First-principles data

PBEsol predicts that MnSrO3 [Pm-3m] (remark: not the ground state) has a ΔH_f of -2.35 eV atom⁻¹.